DFT results

When a (001) slab of MgB₂C₂ (No. 58) (t_film = 8.3 Å) is calculated with mBEEF, the electron affinity (EA) is 3.51 eV.
We ran PBEsol on a (110) slab of Ag₄Zn (No. 12) (t_film = 10.2 Å) and found that its workfunction is 4.22 eV.
When TiSnPtS₆ (No. 8) is calculated with rVV10, the cell volume per atom is 20.9 Å3/atom.
When Ni₃AgC (No. 221) is calculated with r²SCAN, the net spin moment is 0.19 μB per atom.
We ran LC-ωPBE on AuAgS₄ (No. 13) and found that its median photon energy hν for optical transitions is 9.706 eV.
When CrRh7 (Fm-3m) is calculated with PBEsol+DMFT (remark: doubtful: differences from other cells or methods may come from unequal k-meshes, smearings or other settings), the highest long-lived on-site d-electron moment in the paramagnetic (PM) phase is 2.302 Bohr magnetons and the largest instantaneous d-electron local moment is 2.981 Bohr magnetons.
When Ca₂MgNi₂O₆ (No. 38) is calculated with PBEsol, the density of states N(E) averaged over approximately EF ± 0.4 eV is 0.385 states/eV per atom, the spin polarization near EF is 12.08 % and the largest local spin magnetic moment μ_spin is 0.640 Bohr magnetons.
When Mn substituting for Si in CsCl-type CoSi (Pm-3m) (1 in 16) is calculated with MACE-MPA-0 (machine-learned potential), the substitution energy E_sub is -0.93 eV.
When a Cu-on-Co substitution in Mo₂Ir₃Co₃ (No. 187) (1 in every 9 substituted) is calculated with HSE06, the density of states N(E) averaged over approximately EF ± 0.4 eV is 0.352 states/eV per atom, the spin polarization near EF is 1.13 %, the total spin moment per cell is 12.7 Bohr magnetons and the largest local spin magnetic moment μ_spin is 2.054 Bohr magnetons.
We ran HLE16 on Ge₈Se₂TeS₅ (No. 8) (remark: doubtful) and found that its E_onset (α = 10 μm⁻¹) is 1.278 eV and its refractive index at 589 nm is 5.031.
We ran MS1 on a W-on-Mo substitution in Nb₃MoRu (No. 15) (1 in every 6 substituted) and found that its density of states N(E) averaged over approximately EF ± 0.4 eV is 0.488 states/eV per atom.
We ran PBEsol on the (100) surface of Cs2TlVSe4 (I-42m) (8.4 Å film) and found that its IP is 5.30 eV.
When a neutral Pd-on-Pt antisite defect in PtPd₃Ga₄ (No. 146) (supercell size: 32 atoms) is calculated with r²SCAN, the density of states N(E) averaged over approximately EF ± 0.4 eV is 0.254 states/eV per atom.
We ran PBEsol on NaCl-type cadmium sulfide and found that its E_onset (α = 10 μm⁻¹) is 2.526 eV, its reflectance at 589 nm is 32.22 %, its refractive index at 589 nm is 3.620, its extinction coefficient at 589 nm is 0.128, its refractive index at 193 nm is 1.410 and its extinction coefficient at 193 nm is 1.954. As measured, CdS (phase not stated) has a refractive index of 2.5 (average index, visible).
We ran LDA on a neutral Se vacancy in Y8NSe3S3 (R-3m) (30-atom cell) and found that its density of states N(E) averaged over approximately EF ± 0.4 eV is 0.449 states/eV per atom.
When a neutral Ag vacancy defect in Ba₄AgZn₃ (No. 25) (relative to the pure elements, supercell of 32 atoms) is calculated with PET-OMat-S (machine-learned potential), the E_form is 0.87 eV.